crystal & case & method & remark & activation barrier for moving 10 Å from the ground-state site [eV] \\
\hline
ruthenium interstitial in amorphous Y₂O₃ & charge q = 0, average of all cells & DD-PBE0 on r2SCAN geometries & not checked against measurements; a learned potential made the glass; an electronic state is unsure; a lower path may be missing & 2.86 \\